When ZrBaN2 (R-3m) is calculated with LDA, the frequency of the lowest Γ-point optical mode (negative values denote imaginary frequencies) is 68.90 1/cm.
We ran MACE-MPA-0 (machine-learned potential) on AuNiSr2 (P63/mmc) and found that its frequency of the lowest Γ-point optical mode (negative values denote imaginary frequencies) is 16.41 1/cm.
We ran PBEsol on LiHS (Pmc21) and found that its frequency of the lowest Γ-point optical mode (negative values denote imaginary frequencies) is 41.62 1/cm, its mean clamped-ion dielectric constant is 3.284 and its directionally averaged long-wavelength refractive index is 1.812.
We ran rVV10 on C20H8N2S4 (P21) and found that its frequency of the lowest Γ-point optical mode (negative values denote imaginary frequencies) is 19.22 1/cm.
When Ca2GeTe4 (P21/m) is calculated with PBEsol, the frequency of the lowest Γ-point optical mode (negative values denote imaginary frequencies) is -54.78 1/cm.
We ran PBEsol on Ir2Nb3Zr3 (Pmm2) and found that its frequency of the lowest Γ-point optical mode (negative values denote imaginary frequencies) is 107.8 1/cm.
We ran PBEsol on Zr2Pd2InP (I-42d) and found that its frequency of the lowest Γ-point optical mode (negative values denote imaginary frequencies) is 94.91 1/cm.
When Mo5W4Ta (P4/mmm) is calculated with MACE-MPA-0 (machine-learned potential), the frequency of the lowest Γ-point optical mode (negative values denote imaginary frequencies) is 55.61 1/cm.